Computed values

r2SCAN on r2SCAN+rVV10 geometries run on porous OSG (SiCOH) network of composition Si27C18O45H54 with three Si atoms for every two methyl groups, reaction Si-O + HBr → Si-Br + H-O of one molecule with one Si-O bond, at one 1.63 Å bond picked for a low product, with the attacked Si bonded to 3 O and 1 C, and the leaving O to 2 Si at an angle of 151° to the bond (remark: not checked against measurements; the glass is a bond-switching model) finished: pre-reaction complex (PRC) formation energy from the free gas molecule and the empty glass host = -0.17 eV
ωB97M-V//r2SCAN+rVV10 run on a-HfO2 with a surface OH coverage of 6.7 per nm², reaction HfCl4 → HfCl3* + Cl* at a full inhibitor layer of butylamine (bound by BuNH2 + OH* → C4H10N* + H2O; 4.2 per nm²), less one molecule per cell,, 1.19 nm² cell (remark: not checked against measurements; one patch of a glass that a learned potential made) finished: reaction energy before product desorption, relative to the separated reactants = -2.02 eV
optB86b-vdW on r2SCAN geometries run on WC (tungsten carbide) (P-6m2, no. 187), interstitial Mo (Mo_i) diffusion (remark: not checked against measurements) finished: migration barrier within the (001) plane = 2.15 eV, upper limit on the migration energy for diffusion in all three dimensions = 3.71 eV, dissolution energy of Mo at the rate-limiting saddle point (reference: bulk molybdenum) = 13.16 eV
r2SCAN+rVV10//rev-vdW-DF2 run on elementary step CoH* → Co* + H* on the (110) surface of CoAl with mixed Al/Co termination (remark: the same calculation in rev-vdW-DF2 missed its lab check; the energy of spin polarization is rev-vdW-DF2's; the slab's lower magnetic state isn't used) finished: forward barrier Ea,fwd, referenced to the adsorbed reactant = 0.04 eV
HSE06 on r2SCAN geometries run on amorphous In-Ga-Zn-O (In:Ga:Zn = 1:3:6), O atom (bonded to 1 In, 1 Ga and 2 Zn; 2.89 Å from the defect) at interstitial H (charge +1; as a hydroxyl; nearest metals Zn at 2.5 Å, Zn at 2.5 Å, In at 2.7 Å, Ga at 2.9 Å and Zn at 3.0 Å) (remark: such values missed their lab check; a learned potential made the glass; the structure isn't a minimum in HSE06) finished: C_Q (e²qQ/h) of ¹⁷O = 3.03 MHz
harmonic transition-state theory on optB88-vdW//rev-vdW-DF2 run on surface reaction SiCl2_ads → SiCl_ads + Cl_ads on single-crystal Mo(110) (remark: the same calculation in rev-vdW-DF2 missed its lab check on barriers; further bonds break past the saddle) finished: log10 k_fwd (s⁻¹) at 200 °C = 12.5, log10 k_fwd (s⁻¹) at 300 °C = 12.5, log10 k_fwd (s⁻¹) at 400 °C = 12.5, log10 kb (s⁻¹ per site, unit coverages) at 300 °C = 1.3, base-10 logarithm of the reactive sticking coefficient at 300 °C = 0.0
r2SCAN+rVV10//rev-vdW-DF2 run on surface reaction CH2CHCH_ads → CH2CHC_ads + H_ads on single-crystal Rh(111) (remark: the same calculation in rev-vdW-DF2 missed its lab check; the slab's lower magnetic state isn't used) finished: forward barrier Ea,fwd, referenced to the adsorbed reactant = 0.30 eV
rev-vdW-DF2 + harmonic transition-state theory run on outward H diffusion at NiSi(111) (Ni/Si termination), axes b < a < c, the most weakly bound atom of an adsorbed layer of 10.4 H atoms/nm² (8 per cell), with the others left on the surface, from its most stable site 2.15 to 4.3 Å deep to that up to 2.15 Å deep, no tunneling (remark: not checked against measurements) finished: log₁₀(k/s⁻¹) at 200 °C = 9.1, log₁₀(k/s⁻¹) at 300 °C = 9.8, log₁₀(k/s⁻¹) at 400 °C = 10.3
r2SCAN+rVV10 run on Cl on S's site beside a vacancy of S in the same plane in free-standing monolayer 2H-WS2 finished: favored charge state with the Fermi energy at the gap centre = 0.00 e
HSE06 on r2SCAN+rVV10 geometries run on a free-standing (0001) film of 6 cation layers cut from wurtzite (P63mc) AlN, 2×2 cell, with 2 × (F⁻ added on the positive face and H⁺ added on the negative face) per 33 Å² cell (remark: not checked against measurements; sensitive to the arrangement of H; the k-mesh can miss a band edge) finished: electron affinity χ of the positively poled surface, referenced to the bulk conduction band minimum = 2.74 eV, electron affinity of the P− face measured from the bulk EC = 2.24 eV
RPBE + transition-state theory with r2SCAN vibrations run on intermetallic Ni5Al3 (Cmmm, no. 65), stoichiometric crystal, with the a axis shorter than b (remark: the same calculation in r2SCAN missed its lab check on diffusion in compounds; a lower path may exist) finished: Arrhenius activation energy of the c-axis mass-transport diffusion coefficient of Ni (not the tracer coefficient) at 300 °C = 2.64 eV, base-10 logarithm of the net-transport diffusion coefficient of nickel along [001], as distinct from its tracer value, in cm²/s at 100 °C = -36.6, base-10 logarithm of the net-transport diffusion coefficient of nickel along [001], as distinct from its tracer value, in cm²/s at 300 °C = -24.3, base-10 logarithm of the net-transport diffusion coefficient of nickel along [001], as distinct from its tracer value, in cm²/s at 400 °C = -20.8
LC-ωPBE-D3(BJ)/SMD//B3LYP-D4 run on the aqueous cleavage of the Ge-H bond of Ge(SiH3)2F-H (a cluster model of SiGe) by OH⁻, 3 further explicit waters, etchant at 1 mol/L, associative path (remark: this method missed its lab check; the change with temperature is unreliable; ωB97M-V's barriers for Ge and SiGe are far above those from measured etch rates) finished: per-bond log10 TST rate (rate in s⁻¹) for 1 M etchant at T = 80 °C = -3.3
r2SCAN run on LiTaO3 (lithium tantalate) (R3c, no. 161), LiNbO3-type structure, in tension along [2-1-10], other stresses relaxed (remark: not checked against measurements) finished: engineering strain corresponding to the ideal tensile strength = 8.1 %
rev-vdW-DF2 run on single Ag-for-Ni substitution in the outermost atomic layer of the Ni-terminated (100) facet of δ-Ni2Si, axes b < a < c (remark: this method missed its lab check on pure metals; the clean slab may be magnetic) finished: Ag_Ni defect formation energy (μ_Ag from solid Ag, μ_Ni from ferromagnetic bulk Ni) = 0.34 eV
HSE06 on r2SCAN geometries run on a-In-Ga-O (cation ratio In:Ga = 1:1), O atom (neighbours Ga at 1.87 Å (which has 4 O), In at 2.19 Å (5 O), In at 2.26 Å (4 O), In at 2.65 Å (6 O); 3.09 Å from the defect) at an O vacancy (charge +1; the missing O was bonded to 2 In and 1 Ga; nearest metals Ga at 1.7 Å, In at 1.9 Å, In at 2.7 Å, Ga at 3.1 Å and Ga at 3.3 Å) (remark: not checked against measurements; a learned potential made the glass; this form is never the stable one in HSE06) finished: isotropic component of the ¹⁷O hyperfine tensor = -64.1 MHz, ¹⁷O hyperfine tensor eigenvalue closest to zero = -46.2 MHz, principal value of A(¹⁷O) with the second-largest magnitude = -46.4 MHz, largest-magnitude principal value of the ¹⁷O hyperfine tensor = -99.6 MHz
rev-vdW-DF2//r2SCAN+rVV10 run on a-TiO2 with a surface OH coverage of 4.1 per nm², reaction [C4H9S]* + MoCl5 → Cl* + [C4H9S]MoCl4 at a full inhibitor layer of butanethiol (bound by BuSH + OH* → C4H9S* + H2O; 2.7 per nm²), less one molecule per cell,, 1.46 nm² cell (remark: not checked against measurements; from a constrained structure, not a true saddle; one patch of a glass that a learned potential made; the products lie above the transition state) finished: transition-state level, with the zero of energy at the separated reactants = -1.31 eV